{"formula": "AgInS2", "sg": "R-3m", "measured": "AgInS2 (chalcopyrite, I-42d): density 5 g/cm³ (low-temperature form)", "xc": "r²SCAN+rVV10", "density [g/cc]": 6.07, "formation energy ΔEcp relative to the most competing phases [meV per atom]": 5, "energy of cohesion [eV per atom]": 3.54}
{"formula": "Mn2ThSiC", "sg": "Cmcm", "xc": "r²SCAN", "density [g/cc]": 8.08, "formation energy ΔEcp relative to the most competing phases [meV per atom]": -83, "energy of cohesion [eV per atom]": 5.45, "N(EF) [per eV per atom]": 0.12}
{"formula": "Li2SiN2", "sg": "I-42d", "xc": "r²SCAN", "density [g/cc]": 2.57, "formation energy ΔEcp relative to the most competing phases [meV per atom]": 47, "energy of cohesion [eV per atom]": 4.55}
{"formula": "SrAg2Tl", "sg": "Pmma", "xc": "r²SCAN", "density [g/cc]": 8.26, "formation energy ΔEcp relative to the most competing phases [meV per atom]": 23, "energy of cohesion [eV per atom]": 2.68, "N(EF) [per eV per atom]": 0.40}
{"formula": "VMoN2", "sg": "P63/mmc", "xc": "r²SCAN", "density [g/cc]": 7.88, "energy of cohesion [eV per atom]": 5.90, "N(EF) [per eV per atom]": 0.271}
{"formula": "Re3Se4Cl", "sg": "P-1", "xc": "r²SCAN+rVV10", "density [g/cc]": 8.49, "energy of cohesion [eV per atom]": 5.09}
{"formula": "CdIn2Se4", "sg": "P2/m", "measured": "CdIn2Se4 (tetragonal pseudocubic, P-42m): density 5.54 g/cm³", "xc": "r²SCAN+rVV10", "density [g/cc]": 6.27, "formation energy ΔEcp relative to the most competing phases [meV per atom]": 80, "energy of cohesion [eV per atom]": 3.12, "N(EF) [per eV per atom]": 0.26}
{"formula": "LuKF4", "sg": "Cmcm", "measured": "LuKF4 (phase not stated): density 5.2 g/cm³", "xc": "r²SCAN", "density [g/cc]": 4.24, "formation energy ΔEcp relative to the most competing phases [meV per atom]": 63, "energy of cohesion [eV per atom]": 5.36}